First-principles data

At the BLYP level, the (101) surface of RuNi2Al3 (P4/mmm) (8.4 Å film) shows a density of states N(E) averaged over approximately EF ± 0.2 eV of 0.554 states/eV per atom.
According to GW (G0W0 from HSE06), the potassium gallium hydride K3GaH6 (No. 225) has a calculated Eg of 4.21 eV.
At the DFT (PBEsol) level, N1 O2 Ti6 (No. 162) shows an average volume per atom of 11.8 Å³ per atom.
According to DFT (r2SCAN), a neutral Zn interstitial in CdZnIn4O8 (C2/m) (28-atom cell) has a maximum host-atom displacement of 1.922 Å.
According to AK13, the bismuth molybdenum oxide Bi6MoO12 (No. 148) has an average electronic part of the relative permittivity of 5.831 and a mean long-wavelength refractive index of 2.415.
According to PET-OMat-S+D3(BJ) (machine-learned potential), Mo2 S1 Se2 Te1 (No. 8) has an average volume per atom of 20.5 Å³ per atom.
According to DFT (PBEsol), Br1 Cl1 H1 Na1 (No. 8) has a bulk modulus of 14 GPa.
At the DFT (r2SCAN) level, a (010)-oriented Br3 Cl1 Pd1 Tl2 surface (No. 38) (10.1 Å film) shows an electron affinity (EA) of 4.11 eV.